Calculated properties

With r2SCAN, we obtain for N₅ScW₂ in P1̄ a calculated density of 7.42 g/cm^3, a formation energy with respect to competing phases of -15 meV atom⁻¹ and a crystal binding energy relative to isolated atoms of 6.40 eV per atom.
With r²SCAN+U, we obtain for BiMnO₃ in P2₁/c a calculated density of 8.51 g/cm^3 and a formation energy with respect to competing phases of 34 meV atom⁻¹. In experiments on BiMnO3 (perovskite), the density is 8.43 g/cm³ (from unit-cell volume).